Simulation summary

MnNi5 (Cmmm), +3.38% shear strain between [100] and [010]; MEAM (force field); strain energy per atom: 4.250 meV per atom; shear stress: 3.615 GPa
CdSn₃O₄ (#38), +2% isotropic strain within the (001) plane; HSE06+D3(BJ); strain energy per atom: 6.715 meV per atom; mean in-plane stress σ∥ (positive = tensile): 3.147 GPa
MgScNO (#123), [001] axis strained uniaxially by -1.2%; DFT-PBEsol; strain energy per atom: 1.606 meV per atom; uniaxial stress σ (positive in tension): -3.938 GPa
Al₂PSb (#160), ε_biax = +2.4% in the (0001) plane, all other strains zero; DFT-PBEsol; strain energy per atom: 13.17 meV per atom; mean in-plane stress σ∥ (positive = tensile): 3.417 GPa
KNa₄CuO₂Se (#123), [001] axis strained uniaxially by -1.5%; MACE-MPA-0+D3(BJ) (machine-learned potential); strain energy per atom: 1.100 meV per atom; uniaxial stress σ (positive in tension): -1.174 GPa
AuGaTe₂ (#122), [110] axis strained uniaxially by +3.6%; SOGGA11; strain energy per atom: 6.471 meV per atom; uniaxial stress σ (positive in tension): 1.889 GPa
SrAgO₂ (#12), [001] axis strained uniaxially by -1.2%; DFT-r2SCAN; strain energy per atom: 0.621 meV per atom; uniaxial stress σ (positive in tension): -1.079 GPa
w-boron nitride (#186), [112̄0] axis strained uniaxially by +1.2%; DFT-r2SCAN; strain energy per atom: 2.333 meV per atom; uniaxial stress σ (positive in tension): 11.03 GPa
CaMn2P2 (P-3m1), -1.5% uniaxial strain along [0001]; SevenNet-l3i5 (machine-learned potential); strain energy per atom: 1.223 meV per atom; uniaxial stress σ (positive in tension): -1.578 GPa
AlB₂N₃ (#115), ε_biax = +1.5% in the (001) plane, all other strains zero; DFT-PBEsol; strain energy per atom: 6.871 meV per atom; mean in-plane stress σ∥ (positive = tensile): 10.20 GPa
CdZn₃Se₂Te₂ (#160), +2.25% axial strain along [112̄0] at fixed cross-section; r2SCAN+D3(BJ); strain energy per atom: 3.505 meV per atom; uniaxial stress σ (positive in tension): 1.841 GPa
β-gallium(II) sulfide, [112̄0] axis strained uniaxially by +1%; optB88-vdW; strain energy per atom: 0.670 meV per atom; uniaxial stress σ (positive in tension): 0.958 GPa
MgZr₃ (#139), +0.75% isotropic strain within the (001) plane; EAM (force field); strain energy per atom: 0.569 meV per atom; mean in-plane stress σ∥ (positive = tensile): 0.520 GPa
Al2PAs (R-3m), +1.6% biaxial strain in the (0001) plane; GFN1-xTB (tight binding); strain energy per atom: 3.038 meV per atom; mean in-plane stress σ∥ (positive = tensile): 1.968 GPa
Mo4STe7 (P3m1), -3% uniaxial strain along [0001], other dimensions held; DFT (LDA); strain energy per atom: 5.028 meV per atom; uniaxial stress σ (positive in tension): -2.340 GPa
Rb₂AsOF₅ (#107), ε_biax = +1% in the (110) plane, all other strains zero; DFT-PBEsol; strain energy per atom: 0.424 meV per atom; mean in-plane stress σ∥ (positive = tensile): 0.378 GPa
YRu₂GeSi (#107), +2% isotropic strain within the (001) plane; r2SCAN+SOC; strain energy per atom: 12.42 meV per atom; mean in-plane stress σ∥ (positive = tensile): 5.743 GPa
Mg₆GeO₈ (#225), -3% isotropic strain within the (001) plane; DFT-r2SCAN; strain energy per atom: 19.84 meV per atom; mean in-plane stress σ∥ (positive = tensile): -11.21 GPa
FeAsTe (#14), [010] axis strained uniaxially by -1%; DFT (LDA); strain energy per atom: 1.722 meV per atom; uniaxial stress σ (positive in tension): -3.187 GPa
ZnGa₂STe₂Se (#1), -0.8% isotropic strain within the (100) plane; rev-vdW-DF2; strain energy per atom: 0.773 meV per atom; mean in-plane stress σ∥ (positive = tensile): -0.572 GPa
cadmium cyanamide (#166), ε_biax = +1% in the (0001) plane, all other strains zero; PET-MAD-S 1.6 (machine-learned potential); strain energy per atom: 1.388 meV per atom; mean in-plane stress σ∥ (positive = tensile): 1.649 GPa
GeO2 (Pna21), +1% uniaxial strain along [100], other dimensions held; r2SCAN+rVV10; strain energy per atom: 0.215 meV per atom; uniaxial stress σ (positive in tension): 0.467 GPa
Al₃NAs₂ (#119), [110] axis strained uniaxially by -0.75%; AM05; strain energy per atom: 0.358 meV per atom; uniaxial stress σ (positive in tension): -0.849 GPa
PbSnTe₂ (#160), [11̄00] axis strained uniaxially by +1.2%; CHGNet 0.3.0 (machine-learned potential); strain energy per atom: -0.858 meV per atom; uniaxial stress σ (positive in tension): -0.021 GPa
In2S3 (R-3c), -1% biaxial strain in the (11-20) plane; MACE-MPA-0 (machine-learned potential); strain energy per atom: 1.465 meV per atom; mean in-plane stress σ∥ (positive = tensile): -1.049 GPa
Ag₂Al₂STeSe₂ (#5), -1% isotropic strain within the (001) plane; DFT-PBEsol; strain energy per atom: 1.121 meV per atom; mean in-plane stress σ∥ (positive = tensile): -0.735 GPa
Ba₅SSe₄ (#71), [010] axis strained uniaxially by +1.6%; PET-OMat-S (machine-learned potential); strain energy per atom: 2.055 meV per atom; uniaxial stress σ (positive in tension): 1.090 GPa
aluminum arsenide, +1.5% isotropic strain within the (001) plane; SG4; strain energy per atom: 3.196 meV per atom; mean in-plane stress σ∥ (positive = tensile): 1.501 GPa
digallium pentatelluride (#87), +1.2% isotropic strain within the (001) plane; DFT-PBEsol; strain energy per atom: 0.879 meV per atom; mean in-plane stress σ∥ (positive = tensile): 0.521 GPa
Ni3In2Se2 (R-3m), -0.75% biaxial strain in the (11-20) plane; PET-OMAD-S (machine-learned potential); strain energy per atom: 0.776 meV per atom; mean in-plane stress σ∥ (positive = tensile): -1.036 GPa
t-hafnia, -1.2% isotropic strain within the (100) plane; revTPSS; strain energy per atom: 3.417 meV per atom; mean in-plane stress σ∥ (positive = tensile): -4.006 GPa
ZnHgO₂ (#15), -1.5% isotropic strain within the (001) plane; optPBE-vdW; strain energy per atom: 2.225 meV per atom; mean in-plane stress σ∥ (positive = tensile): -1.524 GPa